Q: What does r2SCAN+rVV10 give for Ba2AsF in I-42d, No. 122?
A: The volume is 30.5 Å³/atom.

Task: estimate the r2SCAN+U result for SrMnTeO6 in P312.
Answer: volume 13.5 Å³/atom

Task: estimate the DFT-r2SCAN result for BaPdSn in P4/nmm, No. 129.
Answer: volume 30.1 Å³/atom

Task: estimate the r2SCAN+rVV10 result for PdICl in R-3, No. 148.
Answer: volume 28.0 Å³/atom